Simulation summary

According to r2SCAN+rVV10, tetragonal Be3Te2I2 (P-4m2) has a computed band gap of 2.7 eV.
At the r2SCAN+rVV10 level, cubic KPt3Si (Pm-3m) shows a formation energy per atom of 0.0 eV per atom.
At the r2SCAN+rVV10 level, orthorhombic Cd(ClO3)2 (Fdd2) shows an average volume per atom of 13 Å³/atom.
At the rev-vdW-DF2 level, tetragonal K2HgCl2F2 (I4/mmm) shows a density ρ of 3.91 g/cm³ and a signed distance to the hull of all other phases (positive above) of 19 meV atom⁻¹.
According to r2SCAN+rVV10, Cs2BeO2 (P21/c) has a density ρ of 4.80 g/cm³, a signed distance to the hull of all other phases (positive above) of 12 meV atom⁻¹ and a cohesive energy per atom of 4.24 eV per atom.
At the r²SCAN level, tetragonal Lu5Pd2Bi (I4/mcm) shows a net spin moment of 0.0 μ_B/atom.
According to r²SCAN, the monoclinic RhIrO3(11-2) surface (P21/c) has an E_surf of 1.8 J m-2.
At the r2SCAN+rVV10 level, orthorhombic LiBa2LuSi2 (Pccm) shows an average volume per atom of 29 Å³/atom.
At the GGA-PBE level, tetragonal LaAlGe (I41md) shows a formation energy per atom of -0.7 eV per atom.
According to GGA-PBE, triclinic Cs4LiSiO4 (P-1) has a net spin moment of 0.0 μ_B/atom.
According to r2SCAN+rVV10, CsCl-type RbCl has a density ρ of 3.42 g/cm³, a signed distance to the hull of all other phases (positive above) of -357 meV atom⁻¹ and a cohesive energy per atom of 3.35 eV per atom. Measurements on RbCl (Fm-3m) find a cohesive energy of 3.3 eV per atom. Measurements on RbCl (cubic, Fm-3m) find a density of 2.76 g/cm³ (298 K).
At the PBE (216 sites) level, NV⁻ in diamond with side Ge+Ge+Ge at (−2, +2, +2)% strain shows an axial zero-field splitting of 2802 MHz and an anisotropic component b of the hyperfine interaction with ¹³C at C1 of 22.9 MHz.
According to HSE, rhombohedral YInS2 (R-3m) has a computed Eg^dir of 2.62 eV.
According to r²SCAN, defect chalcopyrite MgGa2Se4 has an ε∞ (r2SCAN) of 6.03.
According to HSE, tetragonal LiGeBO4 (I-4) has a computed Eg^dir of 7.08 eV.
At the r²SCAN level, tetragonal CePdBi2 (P4/nmm) shows an average volume per atom of 27 Å³/atom.